Computed values

| formula | symmetry | system | functional | remark | result |
|---|---|---|---|---|---|
| trigonal Ta2C | P-3m1 | Zr diffusion via vacancies, replacing tantalum, with a tantalum-site vacancy as its partner | PBEsol on r2SCAN geometries | not checked against measurements; activation energies built on it missed their lab check | migration barrier within the (001) plane 3.55 eV; upper-bound activation energy for migration in three dimensions 5.98 eV; highest saddle-point energy for solute jumps, relative to the most stable solute–vacancy pair 3.52 eV |
| wurtzite AlN | P63mc | Y on Al's site, charge +1, spin 1/2, about Cs symmetry, nucleus: N with 3 Al at 1.91 to 1.96 Å and 1 Y at 2.21 Å, with the most spin | PBEsol on HSE06 geometries | - | ¹⁴N isotropic hyperfine coupling constant 14.1 MHz; nitrogen-14 anisotropic hyperfine parameter (A∥ − a)/2 20.2 MHz; ¹⁴N NQCC 2.40 MHz; Voronoi atomic spin population ρ 0.427 electrons |
| film of SiO2 on (001) Si0.75Ge0.25 fully strained to Si | - | Ge atom (bonded to 2 Si at 2.40 to 2.41 Å and 1 Ge at 2.58 Å; 2.0 Å from the defect's centre; 8.1 Å into the Si0.75Ge0.25 from the other interface) at a Si vacancy (charge 0; 8.9 Å into the Si0.75Ge0.25 from the interface) in a stack | hybrid DFT (HSE06) | one small model of the interface; the alloy is an ordered stand-in | IAO atomic charge of germanium in the electronic ground state -0.04 e |
| oxygen vacancy near the a-ZrO2/a-SiO2 interface | - | at a depth of 2.7 Å in amorphous SiO2 from interface 2, 2-fold coordinated by Si | HISS | one site in one model; shallow levels aren't counted | equilibrium charge state for EF = E_VBM of a-ZrO2 2 e; charge state of lowest formation energy at the conduction band minimum of amorphous ZrO2 0.00 e |
| initially bare tetragonal SrTiO3(001), SrO-ended, after adsorbing 2.5 HCl per nm² | - | 1.21 nm² cell | RPBE//r2SCAN+rVV10 | - | shift of the vacuum level from the unmodified surface, relative to the potential deep in the slab 2.79 eV |
| amorphous Ga-Zn-O with Ga:Zn = 2:1 | - | O atom (of a hydroxyl; neighbours Ga at 1.86 Å (which has 3 O), Zn at 2.05 Å (4 O); H at 1.005 Å; 1.01 Å from the defect) at an O vacancy holding two H (charge +2; as one H on metal and a hydroxyl; the missing O was bonded to 2 Ga and 2 Zn; nearest metals Ga at 1.7 Å, Ga at 2.3 Å, Zn at 2.4 Å, Zn at 2.5 Å and Ga at 3.5 Å) | DFT (r2SCAN) | such values missed their lab check; a learned potential made the glass | ¹⁷O quadrupolar coupling constant C_Q 4.52 MHz; η (EFG) 0.71 |
| amorphous InGaZnO4 quenched at 3 K/ps | - | Ga atom (neighbours O at 1.80, 1.84 and 1.91 Å; H at 1.59 Å; nearest metal Ga at 3.02 Å; 1.59 Å from the defect) at an O vacancy with one H 3.4 Å away (charge -1; as H on metal; the missing O was bonded to 2 Ga and 2 Zn; the metals nearest to the vacant site are Zn at 1.3 Å, Zn at 1.6 Å, Ga at 2.3 Å, In at 2.8 Å and Ga at 3.2 Å) | DFT (r2SCAN) | such values missed their lab check; a learned potential made the glass; it may ionize in a larger cell; metals trap two of the electrons, and in HSE06 such forms are almost never as stable as charge +1 | C_Q(⁷¹Ga) 20.2 MHz; η (EFG) 0.47 |
| adsorbed Cl atom on Zn-precovered Ru(0001), Zn precoverage 15.7 × 10¹⁴ cm⁻² | - | cell cross-section 1.02 nm^2 | RPBE//rev-vdW-DF2 | the same calculation in rev-vdW-DF2 missed its lab check on clean surfaces | E_ads (negative if bound) -2.71 eV; shift in adsorption energy vs. the clean surface (positive if weaker) 0.68 eV |